Crystal	System	Theory	Remark	Result
H2O2-mediated cleavage of the Hf–N bond in aqueous solution (O–O bond preserved, oxidised hafnium nitride surface modelled as a Hf(OH)3-NHHf(OH)3 cluster)	1 M etchant, 3 more waters treated explicitly, bond from the metal to the incoming group forms first	ωB97M-V/SMD//B3LYP-D4	this method missed its lab check; includes the metal's uptake of water; the metal may hold too few waters; forms with a further bridge, which can be much lower, were left out	relative electronic energy of the third intermediate, uncleaved bond and a newly bound group other than H2O on the metal, referenced to the infinitely separated reactants -262.4 kJ/mol; TS4 electronic energy relative to infinitely separated reactants (Hf-N bond scission) -192.1 kJ/mol
the aqueous cleavage of the Si-O bond of SiF-O at a corner of the prism Si6O9, on the edge between its two triangles, whose other corners bear H (a cluster model of SiO2) by acid hydrolysis with H3O⁺	3 further explicit waters, etchant at 1 mol/L, associative path	ωB97M-V/SMD//B3LYP-D4	this method missed its lab check; probably too high, as the hydronium must stay beside the bond	electronic energy of the third intermediate (an adduct) with respect to the isolated reactants 19.1 kJ/mol; E_elec(PC) rel. to isolated reactants -28.2 kJ/mol